First-principles data

MnRhNiGa (F-43m) was studied in DFT-HSE06 (remark: doubtful: it includes the strain energy of another functional's geometry), where its formation energy from the elements equals -0.67 eV atom⁻¹. Bi substituting for S in Rb3KS2 (P-4m2) (1 in 8) was studied in SCAN0, where its calculated E_LUMO − E_HOMO equals 1.752 eV and its net magnetic moment of the simulation cell (spin only) equals 1 μB.